tetragonal PbClBr [P4/nmm, tetragonal] | GGA-PBE | volume per atom 31.7 Å3/atom
tetragonal ordered Mg0.5Zn0.5O [P-4m2, tetragonal], applied [110]–[001] shear of +5.4% | rigid-ion Morse (force field) (remark: without LO-TO splitting) | highest phonon wavenumber at q = 0 (without LO–TO splitting) 666 cm-1
tetragonal ordered Hf0.5Zr0.5B [P4/mmm, tetragonal] | GGA-PBE | product of resistivity and electron mean free path in the ab plane 7.195 10⁻¹⁶ Ω m² | ρ × λ parallel to the c axis 7.270 10⁻¹⁶ Ω m²
orthorhombic ordered Cd0.5Zn0.5S [Pmc21, orthorhombic] | Stillinger-Weber (force field) | B0 71 GPa
monoclinic Y2Mn3Sb3O14 [C2/m, monoclinic] | r²SCAN | total magnetic moment per atom 0.18 Bohr magnetons per atom
rhombohedral Li6MoO6 [R-3, rhombohedral] | GGA-PBEsol | volume per atom 9.9 Å3/atom
cubic SrMoO3, pressure: 2 GPa | r²SCAN | volume per atom 12.4 Å3/atom
orthorhombic YAlO3 | GGA-PBEsol (remark: doubtful) | relative total energy (Pm-3m phase taken as zero) -131.5 meV/atom
HfVGe2 [R-3m] | LDA (VWN) | computed band-gap energy 0.00 eV
Ca3ZnF8 [Cmmm] | HSE06@PBE | computed band-gap energy 7.32 eV
hexagonal MoSiC2 [P63mc, hexagonal], (0001) in-plane biaxial strain of +2%, no out-of-plane cell relaxation | GGA-PBE (remark: doubtful) | electronic density of states near the Fermi level (within about 0.2 eV) 0.344 states/eV per atom
tetragonal SiO2 [I4/mmm, tetragonal] | LAK | computed band-gap energy 5.68 eV; vs measured: SiO2 (phase not stated): band gap = 8.95 eV